Calculated properties

orthorhombic Ru2NiAl3 (space group Cmmm), on the lattice of Ru2PtAl3
functional: PBEsol
mean density of states in a window of roughly ±0.2 eV centred on EF: 0.292 states/eV per atom
Drude ħω_p (rms average over x, y and z): 4.665 eV
direction-averaged ρλ: 15.65 10⁻¹⁶ Ω m²

cubic ScNbFe4 (space group F-43m)
functional: PBEsol
mean density of states in a window of roughly ±0.2 eV centred on EF: 1.012 states/eV per atom
degree of spin polarisation around EF: -17.10 %
modulus of rigidity (Hill average): 78.81 GPa
Hill-averaged Young's modulus: 206.6 GPa
elastic tensor component C11: 261.7 GPa
elastic tensor component C12: 142.4 GPa